| Crystal | Space group | System | expt. | Functional | Remark | Result |
|---|---|---|---|---|---|---|
| W3ZrS7Te | P3m1 | - | - | DFT (LDA) | - | average DOS within approximately ±0.4 eV of the Fermi level 0.158 states/eV per atom |
| Ca4MgZn3Ge4 | Imm2 | - | - | DFT (PBEsol) | - | average DOS within approximately ±0.4 eV of the Fermi level 0.198 states/eV per atom |
| Ta5Nb3Mn4In4 | I4mm | at 7.5 GPa | - | DFT (LDA) | - | average DOS within approximately ±0.4 eV of the Fermi level 0.679 states/eV per atom |
| Au6In5Bi | R32 | +4.5% uniaxial strain along [1-100] | - | DFT (PBEsol) | - | average DOS within approximately ±0.4 eV of the Fermi level 0.379 states/eV per atom; longitudinal stress in uniaxial tension (+) or compression (−) 2.143 GPa |
| Ba3FeRuO8 | R3m | - | - | DFT (r2SCAN) | - | average DOS within approximately ±0.4 eV of the Fermi level 0.381 states/eV per atom; degree of spin polarisation around EF 3.53 %; largest local spin magnetic moment μ_spin 2.922 μ_B |
| ordered Zr0.5Ti0.5Si2 | P-1 | +4.5% shear deformation between [100] and [010] | - | MN15-L | - | average DOS within approximately ±0.4 eV of the Fermi level 0.291 states/eV per atom |
| Yb3Ag2HgGe3 | Amm2 | - | - | MS-PBEl | - | average DOS within approximately ±0.4 eV of the Fermi level 0.482 states/eV per atom |
| W2V2STe7 | P3m1 | - | - | DFT (LDA) | - | average DOS within approximately ±0.4 eV of the Fermi level 0.455 states/eV per atom; degree of spin polarisation around EF -10.58 %; largest local spin magnetic moment μ_spin 0.947 μ_B |
| Au3Zn8 | C2/m | - | - | DFT (r2SCAN) | - | average DOS within approximately ±0.4 eV of the Fermi level 0.206 states/eV per atom |
| TiMo3Se6Te2 | Imm2 | at a pressure of 2 GPa | - | r2SCAN+D3(BJ) | - | average DOS within approximately ±0.4 eV of the Fermi level 0.402 states/eV per atom |
| Zr3NiLiCuAl3 | P-62c | at a pressure of 6 GPa | - | vdW-DF2 | - | average DOS within approximately ±0.4 eV of the Fermi level 0.656 states/eV per atom |
| CdCrRh4Ga2 | P4/mmm | - | - | DFT (PBEsol) | doubtful: the average over energy may be far from the value at the Fermi level itself, and can even change the other way | average DOS within approximately ±0.4 eV of the Fermi level 0.555 states/eV per atom |
| V3Pd7 | C2/m | (010)-layered antiferromagnetic order | - | DFT (PBEsol) | - | average DOS within approximately ±0.4 eV of the Fermi level 1.125 states/eV per atom; largest local spin magnetic moment μ_spin 0.739 μ_B; energy difference E − EFM (reference initialized as FM) -3.60 meV per V atom |
| HfMn2Ga5 | I4/mmm | no spin | - | rVV10 | - | average DOS within approximately ±0.4 eV of the Fermi level 1.106 states/eV per atom |
| Nb3VO8 | Pmmm | [100] axis strained uniaxially by -2.4% | - | DFT (r2SCAN) | - | average DOS within approximately ±0.4 eV of the Fermi level 0.375 states/eV per atom; degree of spin polarisation around EF 42.94 %; largest local spin magnetic moment μ_spin 1.939 μ_B; E_strain 5.123 meV per atom; longitudinal stress in uniaxial tension (+) or compression (−) -5.508 GPa |
| CaSn2Zn3O6 | P4mm | - | - | DFT (LDA) | - | average DOS within approximately ±0.4 eV of the Fermi level 0.029 states/eV per atom |
| W3MoGe2Si6 | Pm | +2% uniaxial strain along [010] | - | DFT (r2SCAN) | - | average DOS within approximately ±0.4 eV of the Fermi level 0.125 states/eV per atom; E_strain 7.031 meV per atom; longitudinal stress in uniaxial tension (+) or compression (−) 8.193 GPa |
| Ta4FeP | P4/mcc | - | - | hybrid DFT (HSE06) | - | average DOS within approximately ±0.4 eV of the Fermi level 0.512 states/eV per atom |
| Zr2TiCo3Cu6 | Fmmm | +1.6% biaxial strain in (001), no Poisson relaxation | - | GAM | - | average DOS within approximately ±0.4 eV of the Fermi level 0.395 states/eV per atom |
| Ce3Pt4Ge2Si2 | Immm | at a pressure of 3 GPa | - | DFT (PBEsol) | - | average DOS within approximately ±0.4 eV of the Fermi level 2.426 states/eV per atom; degree of spin polarisation around EF 9.65 %; largest local spin magnetic moment μ_spin 0.259 μ_B |
| URh2Si2 | I4/mmm | +3.6% (110) biaxial strain | unstrained URh2Si2 (ThCr2Si2 type, I4/mmm): ordered moment = 1.95 μB (for U) | DFT (r2SCAN) | - | average DOS within approximately ±0.4 eV of the Fermi level 0.545 states/eV per atom; largest local spin magnetic moment μ_spin 2.411 μ_B |
| V10NbW | P2/m | - | - | DFT (PBEsol) | - | average DOS within approximately ±0.4 eV of the Fermi level 1.466 states/eV per atom; energy relative to the C2/m ordering -1.434 meV per atom |
| Sr2LaFe3O9 | P-3m1 | -1% biaxial strain in the (0001) plane | unstrained Sr2LaFe3O9 (phase not stated): ordered moment = 2.8 μB (for Fe, Fe5+ site, charge-ordered state, approximate, neutron diffraction) | DFT (PBEsol) | - | average DOS within approximately ±0.4 eV of the Fermi level 0.327 states/eV per atom; degree of spin polarisation around EF -52.08 %; largest local spin magnetic moment μ_spin 2.665 μ_B; E_strain 2.699 meV per atom; average in-plane stress (tensile positive) -3.732 GPa |
| Mg3RhO6 | R-3 | - | - | vdW-DF-cx | doubtful: a missing or small moment may come from starting with too little spin, or none | average DOS within approximately ±0.4 eV of the Fermi level 0.641 states/eV per atom |
| Ta6Ni7 | R-3m | - | - | DFT (PBEsol) | - | average DOS within approximately ±0.4 eV of the Fermi level 1.002 states/eV per atom; Voigt–Reuss–Hill shear modulus 109.1 GPa; VRH Young's modulus 283.9 GPa; single-crystal elastic constant C11 400.8 GPa; single-crystal elastic constant C12 172.4 GPa; single-crystal elastic constant C13 144.0 GPa |
| MnFe2Al4 | R-3m | - | - | PBEsol+SOC | doubtful | average DOS within approximately ±0.4 eV of the Fermi level 0.454 states/eV per atom; largest local spin magnetic moment μ_spin 2.790 μ_B; largest absolute orbital contribution to an atom's magnetic moment 0.036 μ_B |
| Pd5Ni7 | Cmmm | lattice fixed to that of Co5Ni7 | - | DFT (PBEsol) | - | average DOS within approximately ±0.4 eV of the Fermi level 1.348 states/eV per atom; degree of spin polarisation around EF -47.90 %; Voigt–Reuss–Hill shear modulus 134.6 GPa; VRH Young's modulus 368.0 GPa; largest local spin magnetic moment μ_spin 0.732 μ_B; Poisson's ratio (Hill) 0.367 |
| VCrB8 | Pmn21 | at 8 GPa | - | SG4 | - | average DOS within approximately ±0.4 eV of the Fermi level 0.242 states/eV per atom |
| MoWCoNi2Si4 | C2 | at a pressure of 8 GPa | - | hybrid DFT (HSE06) | - | average DOS within approximately ±0.4 eV of the Fermi level 0.279 states/eV per atom |
| Ga3Al3N5As | Pmm2 | - | - | DFT (PBEsol) | - | average DOS within approximately ±0.4 eV of the Fermi level 0.108 states/eV per atom |
| BaSrAg2PSb | Imm2 | on the lattice of BaSrAg2AsSb | - | DFT (LDA) | - | average DOS within approximately ±0.4 eV of the Fermi level 0.107 states/eV per atom |
| Co4NiVS8 | R3m | +2% (0001) biaxial strain | - | DFT (PBEsol) | - | average DOS within approximately ±0.4 eV of the Fermi level 0.516 states/eV per atom; degree of spin polarisation around EF -9.28 %; largest local spin magnetic moment μ_spin 0.740 μ_B; E_strain 7.965 meV per atom; average in-plane stress (tensile positive) 4.455 GPa |